First-principles data

single Mn atom on free-standing ML h-BN with an N-rich 5-7 tilt grain boundary (N-N bonds, misorientation 21.8°) by rev-vdW-DF2 on r2SCAN+rVV10 geometries (remark: not checked against measurements; a trap on the path costs more to leave; from below, a trap on the path costs more to leave) => penetration barrier from above, relative to the landing site 0.97 eV, energy barrier for penetration through the sheet from below, measured from the landing site 0.91 eV
amorphous In-Ga-Zn oxide (In:Ga:Zn = 1:2:1), In atom (neighbours O at 2.07, 2.22, 2.25, 2.26 and 2.31 Å; H at 1.88 Å; nearest metal Ga at 2.97 Å; 1.88 Å from the defect) at an O vacancy holding one H (charge -1; as H on metal; the missing O was bonded to 2 In and 1 Ga; nearest metals Ga at 1.6 Å, In at 1.9 Å, In at 2.3 Å, In at 3.2 Å and Zn at 3.3 Å) by LAK ΔSCF on r2SCAN geometries (remark: not checked against measurements; a learned potential made the glass; metals trap two of the electrons, and in HSE06 such forms are almost never as stable as charge +1; without the cell's charged background, about 0.2 eV higher per unit of positive charge) => In 3d core-level shift (CLS) from the mean In binding energy in the pristine film 0.11 eV
Cl/Si(100)-(2×1) (two Cl per dimer, one on each atom), one impact of a neutral 50 eV Ar atom, incident at 75° from the normal, on a line that passes 0.97 Å from Cl 1.9 Å above the top and 0.70 Å from Cl 1.9 Å above the top, slab at 0 K, depths below the host's highest atom, negative above it by r2SCAN molecular dynamics (remark: one trajectory, not a mean) => projectile depth at 25.9 fs -4.29 angstrom, projectile depth at 30.1 fs -4.13 angstrom, projectile depth at 51.5 fs -3.68 angstrom, projectile depth at 56.9 fs -3.66 angstrom, projectile depth at 69.5 fs -3.98 angstrom, projectile depth at 96.2 fs -4.95 angstrom
Al adsorbed on free-standing single-layer GaS by rev-vdW-DF2 (remark: such values missed their lab check) => (+1/+2) CTL above the VBM -0.93 eV, (+1/+2) CTL below the CBM 3.36 eV, vacuum-aligned ε(+2/+1) -7.38 eV, (0/+1) CTL above the VBM 1.87 eV, (0/+1) CTL below the CBM 0.56 eV, vacuum-aligned ε(+1/0) -4.58 eV
free-standing hexagonal BN monolayer with one N atom replaced by Ge by rev-vdW-DF2 => most stable charge state for E_F at midgap 0.00 e
an isolated pair of neutral Co and Te atoms, lowest electronic state found, spin-unrestricted by scalar-relativistic r2SCAN => ⟨S²⟩ at 0.3 Å 0.76, ⟨S²⟩ at 0.35 Å 1.76, ⟨S²⟩ at 0.4 Å 0.75, ⟨S²⟩ at 0.45 Å 0.76, ⟨S²⟩ at 0.5 Å 0.76, ⟨S²⟩ at 0.6 Å 0.76
oxygen vacancy (V_O) close to the interface of ZnO(112̄0) with amorphous Al₂O₃, 0.5 Å into the amorphous Al2O3 from interface 1, total charge 0, reaction: the O vacancy + H2 → 2 H on its cations by r2SCAN+rVV10 (remark: one path at one site in one model; the products have a lower arrangement; not checked against measurements) => final-state energy, E_FS, with the bare neutral site and H₂ in the gas phase as the energy zero -0.29 eV
clean AlN(101̄0), Cl atom (bonded to Al, and to Al of the surface; one of 2 alike) of intact adsorbed AlCl3, coverage 1.08 per nm² by r2SCAN ΔSCF on r2SCAN+rVV10 geometries (remark: its lab check passed, but had no case like this; at best metastable, as a reacted form is lower) => Cl 2p3/2 binding energy (referenced to the vacuum level of the adsorbate-free surface, calibrated to one measured line) 204.31 eV
gallium zinc oxide (amorphous, 1 Ga per 5 Zn), Zn atom (bonded to 4 O; 3.13 Å from the defect) at interstitial H (charge -1; as a hydroxyl; nearest metals Zn at 2.3 Å, Zn at 2.4 Å, Ga at 2.5 Å, Zn at 2.5 Å and Zn at 2.6 Å) by DFT-r2SCAN (remark: not checked against measurements; a learned potential made the glass; it may ionize in a larger cell; metals trap two of the electrons, and in HSE06 such forms are almost never as stable as charge +1; includes a lasting rearrangement of the glass; without the cell's charged background, about 0.2 eV higher per unit of positive charge; with the core hole its sign may differ) => initial-state Zn 1s core-level shift (CLS) from the mean Zn binding energy in the defect-free film -0.20 eV, initial-state ΔBE(Zn 1s) vs. the same atom without the defect -0.02 eV
baddeleyite-type HfO₂, oxygen vacancy (V_O), charge -2, spin 1, on the O site with 4 Hf at a mean 2.20 Å, about C1 symmetry, nucleus: Hf with 6 O at 2.09 to 2.25 Å, 3.25 Å from the atom with the most spin by DD-PBE0 on HSE06 geometries (remark: hardly checked against measurements for such a metal; the ground state is unsure; the orbital term is left out, and may be large; the isotropic part lacks core polarization) => Hf-177 isotropic HFCC -5.26 MHz, axial hyperfine constant b of hafnium-177 with A∥ = a + 2b 3.31 MHz
gas-phase dissociative electron attachment e⁻ + CH2=CMeCOOMe → CH3C(CH2)CO⁻ + OCH3, parent molecule: methyl methacrylate by B2GP-PLYP-D3(BJ)//ωB97X-D3(BJ) (remark: not checked against measurements; a ground state's spin is unsure) => 0 K thermochemical threshold energy 3.76 eV
zinc-blende BP, chlorine substituting for phosphorus (Cl_P), charge +2, no free-carrier scattering, 1e20 defects/cm³ by HSE06 (partly with r2SCAN force constants) + T-matrix and Boltzmann transport (remark: the same calculation in r2SCAN missed its lab check on dopants that give free carriers; from a small supercell, whose images affect the defect strongly) => mean inverse phonon lifetime at 1.5 THz from the defect mass difference alone 0.00071 ns⁻¹, mean inverse phonon lifetime at 2 THz from the defect mass difference alone 0.0023 ns⁻¹, mean inverse phonon lifetime at 3 THz from the defect mass difference alone 0.013 ns⁻¹, mean inverse phonon lifetime at 4 THz from the defect mass difference alone 0.047 ns⁻¹, mean inverse phonon lifetime at 6 THz from the defect mass difference alone 0.43 ns⁻¹, mean inverse phonon lifetime at 8 THz from the defect mass difference alone 2.4 ns⁻¹